Calculated properties

Q: What does r2SCAN give for a Ga atom (bonded to 4 O; 3.29 Å from the defect) at an O vacancy holding one H (charge +1; as H on metal; the missing O was bonded to 3 Ga; nearest metals Ga at 1.9 Å, Ga at 2.2 Å, Ga at 2.2 Å, Ga at 3.2 Å and Ga at 3.4 Å) in amorphous-phase Ga2O3 (remark: not checked against measurements; a learned potential made the glass; without the cell's charged background, about 0.2 eV higher per unit of positive charge; with the core hole its sign may differ)?
A: The initial-state contribution to the Ga 1s binding energy shift from the average over Ga atoms in the defect-free film is 0.32 eV and the Ga 1s binding energy shift without final-state effects, relative to the same atom in the absence of the defect is -0.11 eV.

Task: estimate the r2SCAN result for a Ga atom (bonded to 4 O; 3.87 Å from the defect) at an O vacancy (charge 0; the missing O was bonded to 3 Ga; nearest metals Ga at 1.4 Å, Ga at 1.6 Å, Ga at 2.0 Å, Zn at 3.4 Å and Ga at 3.5 Å) in non-crystalline Ga-Zn oxide of metal composition Ga:Zn = 2:1 (remark: not checked against measurements; a learned potential made the glass; with the core hole its sign may differ).
Answer: initial-state contribution to the Ga 1s binding energy shift from the average over Ga atoms in the defect-free film -0.38 eV and Ga 1s binding energy shift without final-state effects, relative to the same atom in the absence of the defect -0.16 eV

Task: estimate the r2SCAN result for a Ga atom (bonded to 6 O; 3.69 Å from the defect) at an O vacancy holding two H (charge 0; as two H on metals; the missing O was bonded to 3 Ga; nearest metals Ga at 1.9 Å, Ga at 2.3 Å, Ga at 2.4 Å, Ga at 2.9 Å and Ga at 3.0 Å) in non-crystalline In-Ga oxide of metal composition In:Ga = 1:2 (remark: not checked against measurements; a learned potential made the glass; with the core hole its sign may differ).
Answer: initial-state contribution to the Ga 1s binding energy shift from the average over Ga atoms in the defect-free film -0.06 eV and Ga 1s binding energy shift without final-state effects, relative to the same atom in the absence of the defect -0.10 eV

Q: What does r2SCAN give for a Ga atom (bonded to 4 O; 3.34 Å from the defect) at an O vacancy (charge 0; the missing O was bonded to 2 Ga and 1 Zn; nearest metals Zn at 1.5 Å, Ga at 1.6 Å, Ga at 2.5 Å, Zn at 3.0 Å and Ga at 3.3 Å) in non-crystalline Ga-Zn oxide of metal composition Ga:Zn = 1:1 (remark: not checked against measurements; a learned potential made the glass; with the core hole its sign may differ)?
A: The initial-state contribution to the Ga 1s binding energy shift from the average over Ga atoms in the defect-free film is -0.40 eV and the Ga 1s binding energy shift without final-state effects, relative to the same atom in the absence of the defect is -0.08 eV.